Simulation summary

trigonal magnesium cadmium zinc selenide Mg2CdZnSe4 (space group P3m1, trigonal), Sb_{Cd} center, site fraction 1/4 by HISS (remark: doubtful) => calculated widest gap near the Fermi level 0.579 eV
tetragonal CrPO5 (space group P4/n, tetragonal), two-dimensional (2D) nanosheet, number of layers: 1 by PBEsol+U+SOC => magnetic moment 0.14 μB/atom
K2TiBrCl5 (space group I4mm) by DFT (PBEsol) (remark: doubtful) => hole mass (harmonic mean over directions) 1.109 m_e
monoclinic scandium hafnium nitride Sc3Hf2N4 (space group C2/m, monoclinic), (001)-oriented surface, 20.2 Å thick by HSE06 hybrid DFT (remark: doubtful: it includes the strain energy of another functional's geometry) => surface energy 2.12 J/m2
chalcopyrite zinc silicon phosphide (space group I-42d, tetragonal), Sn_{Si} center, 25% Sn-doped by r2SCAN meta-GGA => calculated widest gap near the Fermi level 1.567 eV, calculated gap between filled and empty levels 1.567 eV [experiment: undoped ZnSiP2 (chalcopyrite, I-42d): band gap = 2.15 eV (single crystal, 77 K, pseudodirect, lowest of three valence bands, polarized optical absorption)]
HfZrCN (space group I-4m2), (100) surface, 11.5 Å film by DFT-LDA (remark: doubtful) => density of states within about 0.2 eV of the Fermi level 0.204 states/eV per atom
Ga5Al7 (space group C2/m), neutral Ga-on-Al antisite (next to 7 Al and 5 Ga), 36-atom cell by DFT (PBEsol) => density of states within about 0.4 eV of the Fermi level 0.426 states/eV per atom
rhombohedral Be-Ni-Zn compound Be6NiZn (space group R-3m, rhombohedral) by PET-OMat-S (machine-learned potential) (remark: without LO-TO splitting) => highest zone-center phonon 581 cm-1
Bi4Sb2SeTe8, Si_{Sb} center in a sheet, site fraction 1/4 by DFT (PBEsol) => lattice constant a 4.272 Å, lattice constant b 11.27 Å, height between the outermost atoms 7.389 Å, mean distance from the doped site to its 6 nearest neighbours 2.875 Å, change in area per atom -1.100 %
tetragonal V-Ni-In compound VNi5In (space group P4/mmm, tetragonal) by r2SCAN meta-GGA => lattice constant a 3.516 Å, lattice constant c 7.329 Å
Cu4Sn3Bi (space group Pmm2), Pb substituting for Bi, 1 in 4 by r²SCAN+SOC (remark: doubtful: it includes the strain energy of another functional's geometry) => substitution energy -0.09 eV
triclinic barium lanthanum ruthenium oxide Ba2LaRuO6 (space group P-1, triclinic), Sr_{La} center, site fraction 1/4 by r²SCAN+D3(BJ) (remark: not the ground state; doubtful: it includes the strain energy of another functional's geometry) => substitution energy 3.04 eV
Sn2ZrF8 (space group C2/m), sheet, 1 layer by HISS (remark: doubtful) => hole mass (harmonic mean over directions) 1.921 m_e
Ti6Ir7Al16 (space group Fm-3m), Ni substituting for Al (13-fold site), 1 in 16 by r2SCAN meta-GGA => substitution energy 1.38 eV
MgZn6O7 (space group R3m), neutral H interstitial, 42-atom cell by r2SCAN meta-GGA => largest shift of a host atom 0.367 Å
trigonal titanium tin selenide TiSnSe4 (space group P-3m1, trigonal) by rVV10 => density of states within about 0.4 eV of the Fermi level 0.367 states/eV per atom